DFT results

C3Hf2Ti2 (No. 12) / r²SCAN / formation enthalpy: -0.97 eV/atom
Ba2BiO6Pb (No. 12) / r²SCAN / formation enthalpy: -1.96 eV/atom
schafarzikite (FeO4Sb2) / r2SCAN+U / formation enthalpy: -1.51 eV/atom
Li2Ti4O9 (P-3c1) / r²SCAN / formation enthalpy: -3.14 eV/atom
monoclinic dysprosium(III) oxide (No. 12) / r2SCAN+rVV10 / formation enthalpy: -3.94 eV/atom [measured: Dy2O3 (Ia-3): formation enthalpy = -1863.1 kJ/mol (298 K)]
AlTc3W2 (No. 123) / r²SCAN / formation enthalpy: -0.27 eV/atom
Bi2Na4O5 (No. 2) / r²SCAN / formation enthalpy: -1.52 eV/atom
tetragonal yttrium pyrogermanate / r²SCAN / formation enthalpy: -2.85 eV/atom
Ba4Ga4SnSe12 (P-421c) / r2SCAN+rVV10 / formation enthalpy: -1.40 eV/atom
C3InZr4 (No. 194) / r²SCAN / formation enthalpy: -0.94 eV/atom
Ga3MgPt3 (No. 230) / r²SCAN / formation enthalpy: -0.73 eV/atom
cubic barium tin oxide / r2SCAN+rVV10 / formation enthalpy: -2.56 eV/atom